Simulation summary

rhombohedral Al4PAs2Sb (R3m) by B3LYP -> theoretical energy gap 1.71 eV
monoclinic gallium(III) sulfide (Cc), +6.75% [100]/[010] shear strain by r²SCAN0 -> theoretical energy gap 3.66 eV; vs lab value: unstrained Ga2S3 (α, monoclinic, Cc): optical gap 3.44 eV
Pb4SSeTe2 (C2/m), +0.75% uniaxial strain along [100] by LDA -> mean atomic volume 29.4 A^3/atom
CuPt-ordered GaAlAs2 by GFN1-xTB (tight binding) -> mean atomic volume 22.8 A^3/atom